DFT results

crystal, symmetry, case, functional, remark, result, observed
Sn6Ge7Pb3, No. 6, at p = 2 GPa, DFT-r2SCAN, -, unit-cell edge length a 7.542 Å; lattice parameter b 4.337 Å; lattice parameter c 14.46 Å; mass density 6.467 g/cm3; average nearest-neighbor distance 2.613 Å; shortest center-to-vertex distance in the Sn coordination polyhedron 2.588 Å, -
Ni4CoAl5, No. 123, -, PET-OMat-S (machine-learned potential), -, incompressibility 160 GPa, -
Fe, No. 225, up-up-down-down spin configuration, MS-B86bl, -, DOS within ~0.4 eV of EF 0.978 states/eV per atom; maximum site-projected spin moment 1.993 μB, "Fe (γ, Fm-3m): ordered moment = 0.7 μB (for Fe, neutron diffraction)"
ScNi2TaO6, No. 146, -, CAM-B3LYP, -, magnetic moment per atom 0.00 μB per atom, -
In5AlP6, No. 6, -, PET-MAD-S 1.6 (machine-learned potential), without LO-TO splitting, highest optical phonon frequency at Γ 409 cm^-1, -
Pd2Sn3, No. 194, -, PET-OMat-S (machine-learned potential), -, heat of formation -0.42 eV atom⁻¹, -
W3Au, No. 223, -0.8% axial strain in the [111] direction, HISS, -, theoretical Eg 0.00 eV, -
CdZn3Te4, No. 121, -, DFT-r2SCAN, -, isotropic shear modulus μ (Hill approximation) 22.20 GPa; E_VRH 57.61 GPa; C11 66.58 GPa; C12 37.89 GPa; C13 37.86 GPa, -
Y4Pt4GaSn, No. 83, -, DFT-r2SCAN, -, DOS within ~0.4 eV of EF 0.527 states/eV per atom, -
C5H4F2OS2, No. 15, +1.5% equibiaxial strain in (100), rVV10, -, average volume per atom 12.9 Å3/atom, -
C2H8ClNOGe, No. 2, at p = 3 GPa, rev-vdW-DF2, -, harmonic mean of the directional hole effective masses 2.471 m_e, -
SiBiSe3, No. 148, -, rev-vdW-DF2, -, average volume per atom 27.4 Å3/atom, -
Mg4Hg2STe5, No. 156, at p = 3 GPa, optB88-vdW, -, average volume per atom 24.9 Å3/atom, -
BaCdAsF, No. 129, -, PBEsol+D3(BJ), -, heat of formation -1.90 eV atom⁻¹, -
Cd4Hg4Se7Te, No. 25, -, DFT-PBEsol, -, mass density 6.842 g/cm3; average nearest-neighbor distance 2.656 Å; unit-cell edge length a 4.367 Å; lattice parameter b 8.736 Å; lattice parameter c 12.29 Å; average Hg-site bond length (4 nearest neighbors) 2.681 Å, -
OsCoSn4, No. 97, -, DFT-r2SCAN, -, DOS within ~0.2 eV of EF 0.501 states/eV per atom, -